DFT results

Within r²SCAN+rVV10, a free-standing fluorite (Fm-3m) CeO<sub>2</sub>(100) slab with 6 cation layers (both surfaces substituted, each with 1 × (3 O → 2 N) per 29 Å²) (remark: not checked against measurements) is found to have a layer-resolved ECoN averaged over both slab faces, cation layer 1 from the surface of 4.8, a layer-resolved ECoN averaged over both slab faces, cation layer 2 from the surface of 7.8 and a layer-resolved ECoN averaged over both slab faces, cation layer 3 from the surface of 8.0.
Within r²SCAN+rVV10, an unsupported (112) nanosheet comprising 8 cationic layers of t-Hf<sub>0.5</sub>Zr<sub>0.5</sub>O<sub>2</sub> (P42/nmc) (indices based on a 3.6 × 3.6 × 5.2 Å unit cell, alternating Hf/Zr layers, 1 substitution(s) of 2 F for one O per 37 Å² on each side) (remark: not checked against measurements; it may have no barrier to the lower form; only metastable) is found to have an effective coordination number in cation layer 1, counted from the surface with the higher vacuum level of 5.6, an effective coordination number in cation layer 2, counted from the surface with the higher vacuum level of 6.1, an effective coordination number in cation layer 3, counted from the surface with the higher vacuum level of 6.6, an effective coordination number in cation layer 4, counted from the surface with the higher vacuum level of 6.4, an effective coordination number in cation layer 5, counted from the surface with the higher vacuum level of 6.3 and an effective coordination number in cation layer 6, counted from the surface with the higher vacuum level of 6.8.